Computed values

HSE gives magnesium-site carbon (CMg) in cubic Mg₃CdTe₄ [P4̄3m] (ordered phase of the alloy) (remark: spin-orbit coupling matters here, and is left out; the host's gap may be too narrow) a transition level above valence band (-1/-2) of 2.36 eV and a transition level below conduction band (-1/-2) of 0.40 eV. HSE gives the aluminum–nitrogen complex (AlHf–NO) in HfZrO₄ [Pc] (polar orthorhombic phase, Hf and Zr in alternate (001) planes, charge -1, spin 1/2, on the O site with 2 Hf and 1 Zr at a mean 2.11 Å, about C1 symmetry, nucleus: N with 1 Al at 1.97 Å, 1 Hf at 2.23 Å and 1 Zr at 2.25 Å, part of the defect and with the most spin) (remark: this charge is never the stable one) a net p spin on the atom (in its PAW sphere) of 0.535 electrons.